Simulation summary

Vanadium at the Si position (site 1 of 3) in GeSi₅C₅Sn (space group P3, #143) (1 in 15) was studied in PET-OMat-S (machine-learned potential), where its substitution energy equals 1.61 eV.

Within HSE06, Ga₂MnTiY₂B (space group Cm, #8) is found to have a magnetic moment of 0.43 μ_B/atom.

Within HSE06, Cu at the Al position in MoSi2-type AlAu₂ (1 in 9) is found to have a substitution energy of 0.75 eV.

Within HSE06, the Cs₃H₂F (110) surface (space group I4/mmm, #139) (9.2 Å film) is found to have an electron affinity (EA) of 0.58 eV.

Within PBEsol, the Hg₃BeTe₄ (100) surface (space group I4̄2m, #121) (15.7 Å film) (remark: doubtful: the cells may differ in a second way, such as a distortion that only some of them made, so their differences needn't come from the stated change) is found to have an ionization potential (IP) of 5.04 eV.

Within r2SCAN, the CaB₂C₂ (100) surface (space group I4/mcm, #140) (10.7 Å film) is found to have an electron affinity (EA) of 3.77 eV.

Within r2SCAN, Ni₃Cs₂S₄ (space group Amm2, #38) is found to have a cell length a of 30.56 Å, a cell length b of 5.845 Å and a c lattice constant of 10.13 Å.

Within vdW-DF, Ag₂CdAu₇ (space group C2/m, #12) is found to have a calculated band-gap energy of 0.00 eV.

Ga₃AlMg₂S₄Se₄ (space group P1, #1) was studied in HSE06, where its calculated band-gap energy equals 3.37 eV.

Within PBEsol, In₆Co₄Ca (space group I4̄2m, #121) is found to have a magnetic moment of 0.28 μ_B/atom.

Within r2SCAN, the (010) surface of Sc6GeSe2S3 (space group C2/m) (16.8 Å film) is found to have an electronic DOS in a window of about ±0.2 eV centered on the Fermi energy of 0.492 states/eV per atom.

Ga substituting for Mg in MgZn4S4Se (space group Imm2) (1 in 5) was studied in SevenNet-l3i5 (machine-learned potential), where its substitution energy equals 1.65 eV.

Within r2SCAN, neutral C at an interstitial site in BiCu₇O₁₂ (space group Im3̄, #204) (40-atom cell) is found to have a maximum host-atom displacement of 1.097 Å.

Within r2SCAN, the Ca₄Ba₃ (101) surface (space group I4/mmm, #139) (9.2 Å film) is found to have a workfunction of 2.58 eV.

PtTaSe₂Te₂ (space group P3̄m1, #164) was studied in r2SCAN, where its electronic DOS in a window of about ±0.4 eV centered on the Fermi energy equals 0.350 states/eV per atom.

Within vdW-DF-C09, a neutral Ge-on-Te antisite (site 6 of 7) in Ge2Sb4STe7 (space group Pm) (28-atom cell, from the pure elements) (remark: doubtful: it includes the strain energy of another functional's geometry) is found to have a ΔE_f of 1.36 eV.

Within vdW-DF-cx, P at the Se position (site 1 of 5) in W₃Ta₂S₅Se₅ (space group Cm, #8) (1 in 15) is found to have an electronic DOS in a window of about ±0.4 eV centered on the Fermi energy of 0.326 states/eV per atom.

Within PET-MAD-S 1.6 (machine-learned potential), AlAgCu₃Ti (space group Amm2, #38) is found to have a bulk modulus B of 128 GPa.

Within GW (G0W0 from r2SCAN), CuPbAsO4 (space group P-1) is found to have a calculated widest band gap in the vicinity of the Fermi level of 3.291 eV and a calculated energy gap between occupied and unoccupied states of 3.291 eV.

Within HSE06, Mo at the Ga position in GaInS₃ (space group P6₁, #169) (1 in 6) is found to have a calculated energy gap between occupied and unoccupied states of 0.972 eV, a net magnetic moment of the simulation cell (spin only) of 1 μ_B and a largest single-site spin moment (m_max) of 0.818 μ_B.

Within r2SCAN+D3(BJ), W₃TaSe₇Te (space group P3m1, #156) (remark: doubtful: the cells may be in different spin or electronic states, so their differences needn't come from the stated change) is found to have an electronic DOS in a window of about ±0.4 eV centered on the Fermi energy of 0.244 states/eV per atom.

Within r2SCAN+D3(BJ)-ATM+SOC, Ag₂La₂O₅ (space group C2/m, #12) is found to have an electronic DOS in a window of about ±0.4 eV centered on the Fermi energy of 0.213 states/eV per atom.

A sheet of SbGaSe₂Te was studied in r2SCAN (remark: doubtful), where its electron affinity (EA) equals 4.94 eV.

A neutral Rh-on-Mg antisite defect in Rh₄LaMg (space group F4̄3m, #216) (24-atom cell, from the pure elements) was studied in HSE06 (remark: doubtful: it includes the strain energy of another functional's geometry), where its ΔE_f equals 2.12 eV.